DFT results

| Crystal | Symmetry | Method | Remark | Result |
|---|---|---|---|---|
| monoclinic In7BiSb24S48 | Cm | HSE06+D3 | - | net magnetic moment 0.00 μB/atom |
| rhombohedral Cu3YTe3 | R-3 | a search for surface states (r2SCAN+rVV10) | may differ on a face or cut of like energy | calculated reach of empty surface states into the gap 0.07 eV; calculated reach of filled surface states into the gap 0.12 eV; calculated part of the gap that surface states fill 0.19 eV |